Simulation summary

Within r2SCAN+rVV10, one Cl2 molecule in hydrogenated amorphous silicon carbide (SiC:H) with 42% H (modelled as Si40C44H60) (at one cell's lowest site, centred 2.17 Å from the nearest atom of the undisturbed glass, closest contact Cl to H 1.90 Å) (remark: not checked against measurements; the glass is a bond-switching model; for the intact gas, which may also react with the glass) is found to have a solution energy (from the free gas, negative if bound) of -0.26 eV and a zero-point correction to the solution energy of 0.03 eV.
Within PBEsol on r2SCAN geometries, Co interstitial in a-SiO2 (charge 0, mean over cells' lowest sites) (remark: not checked against measurements; a learned potential made the glass; this method may prefer other sites) is found to have a solution energy (against bulk Co) of 3.94 eV and a solution energy (against a free Co atom) of -1.88 eV.
Chlorine trapped by the aluminum vacancy in AlOs (Pm-3m) (Cl next to 4 Al and 3 Os, one Os atom moved from its own site to a site of Al, including the vacancy's formation, Cl taken from HCl with release of H2, removed Al referred to the pure element) was studied in RPBE on rescaled r2SCAN geometries (remark: not checked against measurements), where its solution energy (without zero-point energy) equals 5.60 eV and its solution energy (with zero-point energy from r2SCAN) equals 5.59 eV.
Ti_W in tungsten mononitride (Pm-3m) (rich limits set by the pure elements or spontaneous vacancies, ignoring other compounds) was studied in PBEsol on r2SCAN geometries (remark: not checked against measurements), where its solution energy (W-rich, Ti from bulk Ti) equals -1.34 eV and its solution energy (N-rich, Ti from bulk Ti) equals -2.43 eV.